First-principles data

* anti-Ruddlesden-Popper Ca4Sb2O: r²SCAN+rVV10 crystal density 3.95 g/cm³, energy relative to competing phases -74 meV atom⁻¹, atomisation energy per atom 4.35 eV/atom
* CaAu2 (I4/mmm, tetragonal), wavelength: 633, thickness: 10: DFT (PBE) lowest of the three principal plasma energies 4.16 eV, width of the transparency window above the lowest plasmon 0.00 eV, reflectivity R(λ = 633 nm) 62 %, plasmonic figure of merit −ε′/ε″ at 633 nm 0.04, CIELAB L* 85, CIELAB a* -9
* Hf2FeTe (P63/mmc, hexagonal): DFT (r2SCAN) crystal density 10.76 g/cm³, atomisation energy per atom 5.15 eV/atom, density of states at the Fermi level 0.29 per eV per atom
* PbGa2O4 (Ama2): DFT (r2SCAN) average electron effective mass 1.15 m_e
* MnGeS2 (P4/mmm, tetragonal): r²SCAN+rVV10 crystal density 4.40 g/cm³, energy relative to competing phases 95 meV atom⁻¹, atomisation energy per atom 4.04 eV/atom, density of states at the Fermi level 0.00 per eV per atom
* Be(N3)Cl (C2/m, monoclinic): r²SCAN+rVV10 wavenumber of the softest optical phonon 67 cm^-1, highest Γ-point phonon frequency including LO–TO splitting 2423 cm^-1, summed width of the hyperbolic frequency windows 415 cm^-1, lowest polar phonon frequency 342 cm^-1
* Sr3Zn3As4 (I-43d, cubic): hybrid DFT (HSE06) calculated smallest direct gap 1.08 eV
* Ba2UO2Br2F4 (C2/m, monoclinic): DFT (r2SCAN) calculated Kane energy at the minimum direct band gap 0.00 eV
* Zr2CSb (P63/mmc, hexagonal): DFT (r2SCAN) energy width of the hyperbolic regime 0.00 eV, CIELAB chroma C*_ab 8, CIELAB L* 76, CIELAB a* 6, CIE 1976 colour parameter b* 5, lowest of the three principal plasma energies 4.20 eV
* As2Te2S (P21/c, monoclinic): DFT (r2SCAN) r2SCAN-calculated ε_inf 12.30
* Li3Pt2Bi2 (I-42d): DFT (r2SCAN) V/N 18.6 Å3/atom
* Mo3Zn (Pm-3n, cubic): isotropic Eliashberg theory in PBEsol T_c (isotropic Migdal–Eliashberg) 4.8 K